crystal; space group; system; theory; remark; surface energy γ [J/m²]; lab value
Al1 As5 Ga4; Imm2; (100) surface plane, film thickness 8.1 Å; DFT (PBE); doubtful: it includes the strain energy of another functional's geometry; 0.59; -
delta-tungsten mononitride; P-6m2; (11-20) surface plane, film thickness 7.1 Å; DFT (PBEsol); -; 2.13; -
molybdenum(IV) oxide; Fd-3m; (001) surface plane, film thickness 4.1 Å; r2SCAN+rVV10; doubtful: it includes the strain energy of another functional's geometry; 0.56; -
β-trisilicon tetranitride; P6_3/m; (0001) surface plane, film thickness 4.3 Å; PBEsol+D3(BJ); doubtful: it includes the strain energy of another functional's geometry; 3.53; Si3N4 (phase not stated): mean surface energy = 1.8 J/m² (clean powder surface)
PdTe2; Pa-3; (111) surface, 11.4 Å film; MACE-MPA-0 (machine-learned potential); -; 0.42; -
Al2 Co1 Ni2 Ti1; Amm2; (010) surface plane, film thickness 8.1 Å; EAM (force field); -; 1.38; -
Al2 As1 Ga2 P3; R3m; (11-20) surface plane, film thickness 5.9 Å; PET-OMat-S (machine-learned potential); -; 0.80; -
Al2 Ga1 In2 P5; Cm; (010) surface plane, film thickness 8.0 Å; DFT (PBE); -; 0.69; -
Co2 Mo1 Ta3; Fmm2; (110) surface plane, film thickness 4.2 Å; SevenNet-l3i5 (machine-learned potential); -; 2.12; -
NbC; P63/mmc; (11-20) surface, 6.2 Å film; DFT (PBEsol); -; 3.29; NbC (Fm-3m): mean surface energy = 2.35 J/m²
CaAu2Cd; Fm-3m; (110) surface, 7.3 Å film; DFT (PBEsol); -; 0.73; -
Ga1 Ru3; I4/mmm; (100) surface plane, film thickness 7.4 Å; DFT (PBEsol); -; 2.69; -
orthorhombic nickel monogermanide; -; (010) surface plane, film thickness 6.9 Å; r2SCAN+rVV10; doubtful: it includes the strain energy of another functional's geometry; 1.87; -
C1 Hf1 N1 Ti1; R3m; (11-20) surface plane, film thickness 4.7 Å; MACE-MPA-0 (machine-learned potential); -; 3.10; -
C49 titanium disilicide; Cmcm; (001) surface plane, film thickness 3.6 Å; BLYP; doubtful: it includes the strain energy of another functional's geometry; 1.16; -
CoNiCu; P3m1; (11-20) surface, 3.7 Å film; EAM (force field); -; 2.04; -
GaAlN2; P3m1; (11-20) surface, 6.3 Å film; DFT (PBEsol); -; 2.12; -
Co2 Cu1 Ta1; P3m1; (11-20) surface plane, film thickness 8.0 Å; DFT (PBE); doubtful: it includes the strain energy of another functional's geometry; 1.91; -
MnP-type nickel monosilicide; -; (001) surface plane, film thickness 11.3 Å; DFT (PBE); -; 1.89; -
C1 Hf1 N2 Zr2; I4mm; (110) surface plane, film thickness 6.9 Å; SevenNet-0 (machine-learned potential); -; 1.38; -
Ca1 O5 Ti2; Pmmn; (010) surface plane, film thickness 11.8 Å; DFT (PBE); -; 0.63; -
C5 Hf1 Mo2 Ta2; C2/m; (110) surface plane, film thickness 11.9 Å; MACE-MPA-0 (machine-learned potential); -; 2.68; -
Mg5 S4 Te1; R-3m; (11-20) surface plane, film thickness 7.5 Å; DFT (PBEsol); -; 0.74; -
Ge2 Hf3; P4/mbm; (100) surface plane, film thickness 10.6 Å; rVV10; doubtful: it includes the strain energy of another functional's geometry; 2.22; -
Ti2Pt2GeSi; R3m; (11-20) surface, 8.3 Å film; PW91; doubtful: it includes the strain energy of another functional's geometry; 1.99; -
YFeNiSi2; I-4m2; (100) surface, 5.8 Å film; RPBE; doubtful: it includes the strain energy of another functional's geometry; 2.02; -
wurtzite boron nitride; -; (11-20) surface plane, film thickness 3.8 Å; PET-OMat-S (machine-learned potential); -; 2.52; -
Hf1 N3 Ti1 V1; Imm2; (010) surface plane, film thickness 4.4 Å; optB88-vdW; doubtful: it includes the strain energy of another functional's geometry; 1.60; -
Ga2 Y1; P6/mmm; (11-20) surface plane, film thickness 12.7 Å; r2SCAN meta-GGA; doubtful: it includes the strain energy of another functional's geometry; 1.42; -
Al2 N3 Y1; P2_1/m; (100) surface plane, film thickness 16.7 Å; DFT (PBE); doubtful: it includes the strain energy of another functional's geometry; 2.82; -
O4 Si1 Sn1; P-42_1m; (100) surface plane, film thickness 6.8 Å; PET-OMAD-S (machine-learned potential); -; 1.07; -
rocksalt potassium fluoride; -; (001) surface plane, film thickness 13.5 Å; WC; doubtful: it includes the strain energy of another functional's geometry; 0.19; -